At the rev-vdW-DF2 level, the (100) surface of In2STe2 (Imm2) (8.7 Å film) shows a calculated smallest direct gap of 1.323 eV.